Computed values

According to transition-state theory on rev-vdW-DF2//r2SCAN+rVV10 (no better than guessing on published processes), the initial uptake of SiHCl3 with no inhibitor on bare Si0.5Ge0.5(100), with buckled dimers (p(2×2)) versus amorphous SiO2 with 4.1 OH per nm² (P<sub>prec</sub> = 10 Pa) (remark: this method missed its lab check on sticking probabilities; first steps on ideal surfaces, not a film's selectivity; one patch of a glass that a learned potential made; the limits are for a further step that takes 1 s or no time; the slab has a lower form; this approach missed its lab check on selectivity) has a lower limit of log10 of the uptake rate on bare SiGe over that on SiO2 (600 °C) of 1.2 and a upper limit of log10 of the uptake rate on bare SiGe over that on SiO2 (600 °C) of 3.2.